DFT results

| crystal | space group | theory | result |
|---|---|---|---|
| Ti2NbB4 | Immm, #71 | r2SCAN | stiffness coefficient c11 594 GPa; stiffness coefficient c12 134 GPa; stiffness coefficient c13 73.3 GPa; stiffness coefficient c22 458 GPa; stiffness coefficient c23 128 GPa; stiffness coefficient c33 531 GPa |
| Sr2Ni4ZnGe3 | P-4m2, #115 | r2SCAN | reflectance at 450 nm 47 %; reflectance at 550 nm 59 %; reflectance at 633 nm 60 %; reflectance at 650 nm 61 % |
| RbCaRuCl6 | P312, #149 | r2SCAN+rVV10 | Curie-Weiss temperature θCW -3.8 K |
| Cs3AcBi2O6 | P-3m1, #164 | HSE06 | calculated bandgap energy 3.94 eV |